Calculated properties

vdW-DF-cx gives CuNa$_5$N$_2$ (I4/mmm) (remark: doubtful: it includes the strain energy of another functional's geometry) a ΔE$_{mix}$ vs. Pm$\bar{3}$m Cu$_3$N and Pm$\bar{3}$m Na$_3$N of -75.19 meV per atom.